compound & system & method & remark & result \\
\hline
otherwise H-covered Si(001) with a (2×1) reconstruction & reaction PHC(CH3)3* → PH2* + CH2C(CH3)2(g) (β-hydride elimination; the group's β H atom goes to the P atom that bore the alkyl) at the two atoms of one dimer (Si-PHC(CH3)3 and Si-H), 2.36 nm² supercell & ωB97M-V//r2SCAN+rVV10 with a CCSD(T) cluster correction & not checked against measurements & reaction energy (to the separated products) 1.22 eV; reaction energy (to the adsorbed products, before desorption) 0.88 eV; desorption energy of the gaseous product 0.34 eV \\
V_O with added F near the a-Al$_{2}$O$_{3}$/a-SiO$_{2}$ interface & 2.1 Å from interface 1 on the amorphous Al$_{2}$O$_{3}$ side & hybrid DFT (HSE06) & one site in one model & net spin moment (charge state +1) 0.00 μB; length of the F atom's shortest bond, to Al (charge state +1) 1.765 Å; intrinsic atomic orbital (IAO) charge of the F atom (charge state +1) -0.49 e \\
Ti$_{3}$AlC(001)/a-HfO$_{2}$/Ti$_{3}$AlC(001) MIM structure & O atom (bonded to 4 Hf at 2.03 to 2.81 Å; 3.4 Å from the defect's centre; 4.5 Å into the amorphous HfO2 from the electrode's outer plane) at N on O's site (1.6 Å into the amorphous HfO2 from the electrode's outer plane) in a stack & PBEsol ΔSCF on r2SCAN geometries & atoms' shifts narrowly missed their lab check; one small model of the interface; the stack's own moments are left out; the oxide's binding energies are probably too high & core-level O 1s binding energy (from the Fermi level, calibrated to one measured line) 531.01 eV \\
w-AlN & nearest-neighbor Ga$_\text{Al}$–V$_\text{N}$ pair, spin-polarized, total moment 1 μB at charge state 0 and 0 μB at charge state -1, not the lowest-energy structure but a metastable one at charge state 0 & hybrid DFT (HSE06) & such energies were too low in their lab check & vertical emission energy if radiative (electron capture at charge 0) 0.36 eV; vertical photoionization energy (electron release from charge -1) 1.93 eV; vertical emission energy if radiative (hole capture at charge -1) 3.67 eV; vertical photoionization energy (hole release from charge 0) 5.23 eV \\
amorphous In-Zn oxide (In:Zn = 1:5) & Zn atom (bonded to 4 O; 3.90 Å from the defect) at interstitial H (charge -1; as H on metal; nearest metals Zn at 1.7 Å, Zn at 1.7 Å, Zn at 2.6 Å, In at 2.6 Å and In at 3.3 Å) & DFT (r2SCAN) & not checked against measurements; a learned potential made the glass; usually not the lowest form at this charge; without the cell's charged background, about 0.2 eV higher per unit of positive charge; with the core hole its sign may differ & initial-state Zn 1s binding-energy shift (relative to its element's mean in the defect-free film) 0.38 eV; initial-state Zn 1s binding-energy shift (relative to the same atom without the defect) 0.23 eV \\
pristine Pt(111) & surface Pt atom (bonded to H and 9 Pt; level with the adsorbate-free surface's top heavy atom; one of 6 alike) beside reacted GeH4 (split into GeH (on Pt) and 3 × H (on Pt)), areal coverage of 0.94 per square nanometer & r2SCAN+rVV10 & other products may be lower & bond length Pt-H 1.86 Å; shortest bond length Pt-Pt 2.68 Å; longest bond length Pt-Pt 2.86 Å \\
uncoated beta-Ga$_{2}$O$_{3}$(010) & ordered monolayer of C6H6O (R-OH → RO* + H*, R = phenyl, H* on a surface anion) & BEEF-vdW on rev-vdW-DF2 geometries & this kind of calculation missed its lab check; at one density or more, includes a rearrangement of the surface & packing density with the lowest energy per molecule (out of 1.46, 2.91 and 4.37) 1.46 molecules/nm² \\
interstitial H near the interface of HfO2 on Ga-terminated GaAs(001) & 4.4 Å into the amorphous HfO2 from interface 2, the lower cation-terminated (001) face of GaAs against HfO2, bonded to 1 O at charge +1, bonded to 2 Hf at charge -1 & hybrid DFT (HSE06) & one site in one model; one charge is only metastable; includes a wider rearrangement of the stack; this method missed its lab check & transition level above valence band of GaAs (+1/-1) 1.75 eV; transition level below conduction band of GaAs (+1/-1) -0.50 eV; transition level above valence band of amorphous HfO2 (+1/-1) 3.92 eV; transition level below conduction band of amorphous HfO2 (+1/-1) 1.64 eV \\